Ni(111) (clean surface), ordered monolayer of the phosphonic acid C11H25O3P (R-PO(OH)2 → RPO3H* + ½ H2, R = undecyl), molecular coverage 3.21 nm⁻², 1 per periodic cell by optB88-vdW on rev-vdW-DF2 geometries (remark: not checked against measurements; uncertain by about 0.2 μB) -> change in the ferromagnetic slab's spin moment on coating 0.1 μB per molecule